Calculated properties

formula & system & functional & remark & result \\
\hline
amorphous SiO2 with 4.1 OH per 100 Å² of surface & bis(cyclopentadienyl)cobalt adsorbed on a full inhibitor layer of bis(dimethylamino)dimethylsilane (bound by SiMe2(NMe2)2 + H* → SiC4H12N* + C2H7N; 2.1 per nm²), cell footprint 1.45 nm² & transition-state theory on HSE06-D3(BJ)//r²SCAN+rVV10 & not checked against measurements; one patch of a glass that a learned potential made; the slab has a lower form; with estimated vibrations & Arrhenius activation energy of molecular desorption (250 °C) 0.65 eV; log10 of the rate constant of molecular desorption in s⁻¹ (150 °C) 8.4; log10 of the rate constant of molecular desorption in s⁻¹ (250 °C) 9.9; log10 of the rate constant of molecular desorption in s⁻¹ (350 °C) 10.9 \\
clean Ru(0001) & methoxo(methyl)bis(methylcyclopentadienyl)hafnium adsorbed on a full inhibitor layer of aniline (bound by aniline → C6H6N* + ½ H2; 1.9 per nm²), cell footprint 1.57 nm² & transition-state theory on rev-vdW-DF2//r²SCAN+rVV10 & not checked against measurements; with estimated vibrations & Arrhenius activation energy of molecular desorption (250 °C) 0.79 eV; log10 of the rate constant of molecular desorption in s⁻¹ (150 °C) 9.3; log10 of the rate constant of molecular desorption in s⁻¹ (250 °C) 11.1; log10 of the rate constant of molecular desorption in s⁻¹ (350 °C) 12.3 \\
bare W(110) & MoO2Cl2 adsorbed on a full inhibitor layer of bis(dimethylamino)dimethylsilane (bound by SiMe2(NMe2)2 → SiC4H12N* + C2H6N*; 1.3 per nm²), 1.48 nm² cell & transition-state theory on optB88-vdW//r²SCAN+rVV10 & not checked against measurements; with estimated vibrations & Arrhenius activation energy of molecular desorption (400 °C) 2.82 eV; log10 of the rate constant of molecular desorption in s⁻¹ (250 °C) -9.2; log10 of the rate constant of molecular desorption in s⁻¹ (400 °C) -3.1; log10 of the rate constant of molecular desorption in s⁻¹ (550 °C) 0.7 \\
NH2/NH-terminated amorphous Si3N4 (4.3 NH2/nm², 4.3 NH/nm²) & MoO2Cl2 adsorbed on a full inhibitor layer of 1,2-ethanedithiol (bound by ethanedithiol + NH2* → C2H5S2* + NH3; 3.4 per nm²), cell footprint 1.16 nm² & transition-state theory on optB88-vdW//r²SCAN+rVV10 & not checked against measurements; one patch of a glass that a learned potential made; the reference layer relaxed to a lower form; the slab has a lower form; with estimated vibrations & Arrhenius activation energy of molecular desorption (400 °C) 0.63 eV; log10 of the rate constant of molecular desorption in s⁻¹ (250 °C) 11.7; log10 of the rate constant of molecular desorption in s⁻¹ (400 °C) 13.1 \\
HfO2 (amorphous, bare surface) & MoCl5 adsorbed on a full inhibitor layer of aniline (bound by aniline → C6H6N* + H*; 1.7 per nm²), cell footprint 1.19 nm² & transition-state theory on r²SCAN+rVV10 & not checked against measurements; one patch of a glass that a learned potential made; with estimated vibrations & Arrhenius activation energy of molecular desorption (400 °C) 2.53 eV; log10 of the prefactor of molecular desorption in s⁻¹ (400 °C) 18.9; log10 of the rate constant of molecular desorption in s⁻¹ (250 °C) -5.5; log10 of the rate constant of molecular desorption in s⁻¹ (400 °C) 0.0; log10 of the rate constant of molecular desorption in s⁻¹ (550 °C) 3.4 \\
bare TiN(100) & 1-hexyne adsorbed, 1.16 nm² cell & transition-state theory on r²SCAN+rVV10 & not checked against measurements & Arrhenius activation energy of molecular desorption (250 °C) 1.14 eV; log10 of the prefactor of molecular desorption in s⁻¹ (250 °C) 19.0; log10 of the rate constant of molecular desorption in s⁻¹ (150 °C) 5.3; log10 of the rate constant of molecular desorption in s⁻¹ (250 °C) 7.9; log10 of the rate constant of molecular desorption in s⁻¹ (350 °C) 9.7; log10 of the rate constant of molecular desorption in s⁻¹ (450 °C) 10.9 \\
amorphous Al2O3 with 7.2 OH per 100 Å² of surface & MoO2Cl2 adsorbed on a full inhibitor layer of bis(dimethylamino)dimethylsilane (bound by SiMe2(NMe2)2 + H* → SiC4H12N* + C2H7N; 1.8 per nm²), cell footprint 1.11 nm² & transition-state theory on r²SCAN+rVV10 & not checked against measurements; one patch of a glass that a learned potential made; the slab has a lower form; with estimated vibrations & Arrhenius activation energy of molecular desorption (400 °C) 1.49 eV; log10 of the prefactor of molecular desorption in s⁻¹ (400 °C) 17.8; log10 of the rate constant of molecular desorption in s⁻¹ (250 °C) 3.4; log10 of the rate constant of molecular desorption in s⁻¹ (400 °C) 6.6; log10 of the rate constant of molecular desorption in s⁻¹ (550 °C) 8.6 \\